Calculated properties

O₆Si₂Ti (space group C222, #21) (uniaxially strained by -2% along [100]) was studied in rigid-ion Morse (force field), where its volume equals 15.4 Å³/atom. C₅Nb₂Ta₂W (space group R-3m, #166) (ε_biax = +2% in the (0001) plane, all other strains zero) was studied in PET-MAD-S 1.6 (machine-learned potential), where its energy relative to the unstrained cell equals 15.16 meV/atom and its mean in-plane stress, positive in tension equals 10.79 GPa. Ca₂HfO₆Sn (space group Pmm2, #25) was studied in r2SCAN, where its mean electron effective mass equals 0.39 m_e. Within MACE-MPA-0 (machine-learned potential), NbO₈Sc₂Ta (space group Immm, #71) is found to have a lowest optical phonon at the zone centre (negative if imaginary) of -90.36 cm⁻¹. Within r²SCAN+rVV10+SOC, NbWMo2S8 (space group P-6m2) (at 1 GPa) is found to have a volume of 18.0 Å³/atom. Within PBE+D2, a sheet of MnTiCl6 (-2.4% biaxial strain in its plane) is found to have an electron affinity of 5.51 eV. Ag₂BrH (space group P4/nmm, #129) was studied in PBE, where its volume equals 19.8 Å³/atom. BaO₆SnZr₂ (space group Amm2, #38) was studied in RPBE (remark: doubtful), where its hole mass (harmonic mean over directions) equals 3.588 m_e. CuMnO₂ (space group P-1, #2) was studied in TPSS, where its mean electron effective mass equals 0.88 m_e. Within CHGNet 0.3.0+D3(BJ) (machine-learned potential), Cd2AsCl (space group R3m) (remark: doubtful: it relaxed to a cell whose proportions differ from the given one's by over 8%) is found to have a volume of 28.1 Å³/atom. Within HSE06, wurtzite GeSi is found to have a calculated smallest direct gap of 1.115 eV. PrRu3C2 (space group P6/mmm) was studied in PET-OMat-S (machine-learned potential), where its shear modulus (Hill average) equals 131.0 GPa, its Young's modulus (Hill average) equals 332.3 GPa, its elastic constant C11 equals 442.6 GPa, its elastic constant C12 equals 153.1 GPa, its elastic constant C13 equals 119.6 GPa and its elastic constant C33 equals 486.7 GPa. Sc2GaAlO6 (space group R3) (on the lattice of Sc2InAlO6) was studied in SevenNet-0 (machine-learned potential), where its shear modulus (Hill average) equals 54.58 GPa, its Young's modulus (Hill average) equals 140.7 GPa, its elastic constant C11 equals 247.0 GPa, its elastic constant C12 equals 102.3 GPa, its elastic constant C13 equals 38.94 GPa and its elastic constant C33 equals 177.7 GPa. MgO₂Zn (space group Pmn2₁, #31) (uniaxially strained by +2% along [010]) was studied in PBE+D3(BJ) (remark: doubtful), where its hole mass (harmonic mean over directions) equals 0.953 m_e. Cl₃CsTi (space group P6₃/mmc, #194) (-1.5% equibiaxial strain in (0001)) was studied in PBE (remark: doubtful: the k-mesh, or the interpolation on it, may be too coarse), where its net magnetic moment equals 0.23 μB/atom. Within rev-vdW-DF2, HgSeTeZn (space group P3m1, #156) (+1.5% equibiaxial strain in (11-20)) is found to have a volume of 30.5 Å³/atom.